With r²SCAN, we obtain for Pt3AlSi5 (C2/c) a width of the hyperbolic region of 0.00 eV and a mean ε2 over 800–2500 nm (interband only, no Drude term) of 24.